Formula, Space group, Case, Method, Remark, Result
cesium potassium hydride (Cs3KH4), Pm-3m, -, r²SCAN+D3(BJ), -, directionally averaged hole effective mass (harmonic mean) 0.671 mₑ; maximum phonon frequency at Γ (simulation cell) 571.8 cm⁻¹
HgZnCuBSe4, I-4, -, r2SCAN, -, average volume per atom 20.9 Å3/atom
GeNb3C3Sn, Pmm2, "+1.5% biaxial strain in the (001) plane, other dimensions held", HSE06, -, computed E_gap 0.00 eV
CaLaPtCu intermetallic, Amm2, -, HSE06, -, formation energy from the elements -0.69 eV atom⁻¹
Pb2Ge7Si3, P3m1, -, r2SCAN, -, average volume per atom 24.7 Å3/atom
KrH2, P42/mnm, -, rVV10, without LO-TO splitting, highest Γ-point phonon frequency 4323 cm⁻¹
vanadium titanium tungsten sulfide (V2TiWS8), Pmm2, -, rVV10, -, DOS within ~0.4 eV of E_F 0.492 states/eV per atom; spin polarization near E_F 18.48 %; largest atomic spin magnetic moment 0.772 μ_B
Au2Ca2AsSb, P3m1, -, PBEsol, -, DOS within ~0.2 eV of E_F 0.071 states/eV per atom; shear modulus (VRH average) 29.99 GPa; Young's modulus (Voigt–Reuss–Hill average) 76.63 GPa; c11 144.8 GPa; c12 82.45 GPa; c13 33.15 GPa